DFT results

## RhSiTe in Pbca, #61, (001) slab
RPBE results
remark: on (001), next to Rh
barrier to splitting gaseous H2 in RPBE: 0.24 eV
transition-state energy for splitting H2 in RPBE: 0.24 eV
energy of H2's fragments side by side in RPBE: 0.21 eV

## K₄W₄O₁₃ in Cmcm, #63, (010) slab
RPBE results
remark: on (010), next to O
barrier to splitting gaseous H2 in RPBE: 2.66 eV
transition-state energy for splitting H2 in RPBE: 2.66 eV

## Ni₂Cu₂Zn₃Ge in P4/mmm, #123, (110) slab
RPBE results
remark: on (110), next to Cu and Ni
barrier to splitting gaseous H2 in RPBE: 0.47 eV
transition-state energy for splitting H2 in RPBE: 0.47 eV
energy of H2's fragments side by side in RPBE: 0.19 eV

## Ba₂LaReO₆ in C2/m, #12, (112) slab
RPBE results
remark: on (112), nearest to O
barrier to splitting gaseous H2 in RPBE: 0.22 eV
transition-state energy for splitting H2 in RPBE: 0.22 eV

## monoclinic MoO2 in P21/c, (10-1) surface
RPBE results
remark: on (10−1), next to Mo and O
barrier to splitting gaseous H2 in RPBE: 0.57 eV
transition-state energy for splitting H2 in RPBE: 0.57 eV

## Ta₅Nb₂Te in P2₁/c, #14, (100) slab
RPBE results
remark: on (100), nearest to Nb
barrier to splitting gaseous H2 in RPBE: 0.76 eV